Simulation summary

| compound | space group | theory | mean density of states in a window of roughly ±0.2 eV centred on E_F [states/eV per atom] | spin polarization P close to the Fermi level [%] | largest local magnetic moment (spin contribution) [μ_B] |
|---|---|---|---|---|---|
| tetragonal intermetallic VNb2Pt | No. 131 | MS1 | 0.771 | 6.09 | 0.836 |